Simulation summary

Task: estimate the HSE06 result for a (10-10)-oriented surface of hexagonal SnZnYb in P6₃mc (11.9 Å film).
Answer: electron work function 4.38 eV

Q: What does HSE06 give for a (100)-oriented surface of orthorhombic AlGa₂Mn₃ in Cmmm (5.7 Å film) (remark: doubtful)?
A: The electron work function is 4.29 eV.